Q: What does DFT-PBE give for tetragonal Fe2CaSrO4 [I4/mmm]?
A: The ΔE_f is -1.96 eV per atom.

Q: What does DFT (LDA) give for WNbAl6 [C2/m] (remark: doubtful: it includes the strain energy of another functional's geometry)?
A: The ΔE_f is -0.28 eV per atom.

Q: What does SevenNet-0 (machine-learned potential) give for MgZnSi4O10 [Amm2]?
A: The ΔE_f is -2.43 eV per atom.

Q: What does PET-OMat-S (machine-learned potential) give for trigonal Al3CoRh4 [P3m1]?
A: The ΔE_f is -0.47 eV per atom.

Task: estimate the DFT-PBEsol result for orthorhombic Al4GaAs5 [Imm2].
Answer: ΔE_f -0.41 eV per atom

Q: What does revTPSS give for tetragonal Ti2SrCaO6 [P4/mmm] (remark: doubtful: it includes the strain energy of another functional's geometry)?
A: The ΔE_f is -3.15 eV per atom.

Q: What does MACE-MPA-0 (machine-learned potential) give for rhombohedral Al2InScO6 [R3]?
A: The ΔE_f is -2.88 eV per atom.

As measured, ZnS (phase not stated) has a formation enthalpy of -48.5 kcal/mol (298 K).
Task: estimate the DFT-r2SCAN result for 36R-ZnS [R3m].
Answer: ΔE_f -0.98 eV per atom

Q: What does r2SCAN+rVV10 give for tetragonal Al2GaMn2Si [P4mm] (remark: doubtful: it includes the strain energy of another functional's geometry)?
A: The ΔE_f is -0.24 eV per atom.

Q: What does PET-OMat-S (machine-learned potential) give for HgZnSe2 [P3m1]?
A: The ΔE_f is -0.42 eV per atom.

Task: estimate the DFT-PBE result for trigonal W5TaN6 [P3m1].
Answer: ΔE_f -0.17 eV per atom

Task: estimate the LAK result for rhombohedral Ga3AlO6 [R-3] (remark: doubtful: it includes the strain energy of another functional's geometry).
Answer: ΔE_f -2.45 eV per atom